First-principles data

Formula & Space group & Case & experiment & Theory & Remark & Result \\
\hline
MoRh$_8$ & I4/mmm & under biaxial strain of -3% in the (001) plane & - & PBEsol & - & electronic DOS in a window of about ±0.2 eV centered on the Fermi energy 1.017 states/eV per atom; E$_{strained}$ − E$_{unstrained}$ 40.39 meV atom⁻¹; avg. in-plane stress (+ = tension) -16.18 GPa \\
Sn$_2$Cd$_3$Se$_2$Te$_3$ & Imm2 & - & - & PBEsol & - & electronic DOS in a window of about ±0.2 eV centered on the Fermi energy 0.189 states/eV per atom \\
C$_4$H$_{10}$N$_{12}$O$_8$ & C2/c & under an applied pressure of 3 GPa & - & rVV10 & - & calculated VBM–CBM gap 2.8 eV \\
Ir8Fe & I4/mmm & - & - & PBEsol+SOC & - & electronic DOS in a window of about ±0.2 eV centered on the Fermi energy 0.975 states/eV per atom; largest on-site spin moment 2.229 Bohr magnetons; magnitude of the largest atomic orbital magnetic moment 0.098 Bohr magnetons \\
Ga2Mg5Bi & I4/mmm & +1.6% biaxial strain in the (001) plane, other dimensions held & - & r2SCAN & - & average nearest-neighbor distance 3.131 Å; distance from magnesium to the closest atom in its first coordination shell 3.131 Å; maximum first-shell bond length around magnesium 3.202 Å \\
barium metatitanate & Amm2 & shear strain of +3.6% between the [001] and [010] directions & BaTiO3 (P4mm): electron mass 6.5 m_e (n-type) & HISS+SOC & - & effective mass of electrons 0.78 m0 \\
face-centered cubic elemental rhodium & - & under biaxial strain of -1% in the (110) plane & - & TPSS & - & electronic DOS in a window of about ±0.2 eV centered on the Fermi energy 1.288 states/eV per atom; mean carrier speed at the Fermi energy 6.156 10⁵ m/s; E$_{strained}$ − E$_{unstrained}$ 5.358 meV atom⁻¹; avg. in-plane stress (+ = tension) -6.261 GPa \\
Bi$_2$Sb$_2$SeTe$_5$ & Cm & - & - & r2SCAN+D3(BJ) & - & harmonic mean of the directional hole effective masses 0.169 m0 \\
Ga2AlAs2Sb & P3m1 & - & - & r2SCAN & - & bulk modulus B$_0$ 64 GPa \\
V$_5$W$_3$ & P4/mmm & - & - & TPSS & - & electronic DOS in a window of about ±0.2 eV centered on the Fermi energy 1.125 states/eV per atom \\
K$_2$Sb$_2$SSe$_3$ & P1 & under an applied pressure of 2 GPa & - & HSE06 & - & maximum first-shell bond length around antimony 2.866 Å; dilatation ΔV/V -10.69 % \\
C$_8$H$_4$N$_2$Se$_2$ & P2$_1$/c & - & - & optPBE-vdW & doubtful: it includes the strain energy of another functional's geometry & enthalpy of formation 0.1 eV atom⁻¹ \\
delafossite ScAgO$_2$ & - & - & - & SevenNet-l3i5 (machine-learned potential) & - & elastic stiffness constant C$_{44}$ 9.92 GPa; isotropic Poisson ratio (VRH) 0.379 \\
ZrW$_2$TiC$_4$ & C2/m & under biaxial strain of +0.8% in the (001) plane & - & PET-OMAD-S (machine-learned potential) & - & E$_{strained}$ − E$_{unstrained}$ 2.463 meV atom⁻¹; avg. in-plane stress (+ = tension) 4.556 GPa \\
SrGaSiH & P3m1 & under biaxial strain of -1.2% in the (10-10) plane & - & evGW0@r2SCAN & - & calculated min. direct gap 1.766 eV \\
HfPtNi$_4$ & F-43m & shear strain of +3.38% between the [001] and [110] directions & - & MS0 & - & electronic DOS in a window of about ±0.2 eV centered on the Fermi energy 0.819 states/eV per atom \\
BaEu$_2$Cu$_6$Al$_3$ & C2/m & under biaxial strain of +2.4% in the (010) plane & - & PET-OMat-S (machine-learned potential) & - & E$_{strained}$ − E$_{unstrained}$ 7.561 meV atom⁻¹; avg. in-plane stress (+ = tension) 2.220 GPa \\
In$_2$Cu$_2$Hf$_2$Se$_5$S & Pm & -1.5% strain applied along the [100] axis & - & HSE06 & - & calculated min. direct gap 0.921 eV \\
V11Co & Immm & - & - & PET-OMat-S (machine-learned potential) & - & arithmetic mean of the Voigt and Reuss shear moduli 29.71 GPa; polycrystalline Young's modulus (Hill) 84.49 GPa; isotropic Poisson ratio (VRH) 0.422; longitudinal sound velocity v$_l$ (polycrystalline) 5.793 km s⁻¹; polycrystalline shear wave velocity 2.131 km s⁻¹; Debye temperature (elastic) 305.6 K \\
In$_3$Ga$_3$P$_2$As$_4$ & P3m1 & - & - & PBEsol & - & average volume per atom 25 Å3/atom \\
CoPt$_2$Ni$_8$ & C2/m & under biaxial strain of +0.5% in the (010) plane & - & HISS & - & electronic DOS in a window of about ±0.4 eV centered on the Fermi energy 0.275 states/eV per atom; spin polarisation in the vicinity of the Fermi level -25.67 %; largest on-site spin moment 2.379 Bohr magnetons \\
HfPt2 & I4/mmm & - & - & rVV10 & - & electronic DOS in a window of about ±0.2 eV centered on the Fermi energy 0.559 states/eV per atom; mean carrier speed at the Fermi energy 4.193 10⁵ m/s \\
Ta$_4$Os$_2$NiPdSn$_4$ & I-4 & under biaxial strain of +3% in the (001) plane & - & r2SCAN & - & average volume per atom 20 Å3/atom \\
ZrMnGaC & P-6m2 & - & - & TM & - & magnetic moment 0.4 μB per atom \\
Cu$_4$Ag$_2$Al$_9$ & C2/m & +1.5% [010] uniaxial strain, lateral dimensions fixed & - & PBEsol & - & calculated VBM–CBM gap 0.0 eV \\
BaMn2Ge2 & I4/mmm & +1% biaxial strain in the (001) plane & - & SevenNet-l3i5 (machine-learned potential) & doubtful: it relaxed to a cell whose proportions differ from the given one's by over 8% & average volume per atom 21 Å3/atom \\
CsBrF2 & R-3m & on the lattice of CsClF2 & - & HLE17 & doubtful & harmonic mean of the directional hole effective masses 5.286 m0 \\
Si4CSn3 & Pmm2 & +1% biaxial strain in the (001) plane & - & GFN1-xTB (tight binding) & - & average volume per atom 22 Å3/atom \\
GaAlPAs & P3m1 & under biaxial strain of +3% in the (0001) plane & - & QSGW & - & calculated min. direct gap 1.962 eV \\
Li3LaAg4 & R-3m & - & - & PET-OMAD-S (machine-learned potential) & - & arithmetic mean of the Voigt and Reuss shear moduli 11.78 GPa; polycrystalline Young's modulus (Hill) 32.35 GPa; elastic stiffness constant C$_{11}$ 66.67 GPa; elastic stiffness constant C$_{12}$ 29.96 GPa; elastic stiffness constant C$_{13}$ 30.68 GPa; elastic stiffness constant C$_{33}$ 66.19 GPa \\
C$_{36}$H$_{32}$O$_4$ & P-1 & under an applied pressure of 2 GPa & - & HSE06+D3(BJ) & - & calculated VBM–CBM gap 4.2 eV \\
In$_2$TaNbO$_8$ & P2 & - & - & PBEsol & - & threshold energy for strong absorption (10 per micrometer) 3.864 eV; optical reflectance for 589 nm light 17.44 %; index of refraction at 589 nm 2.434; k at 589 nm 0.000; index of refraction at 193 nm 1.861 \\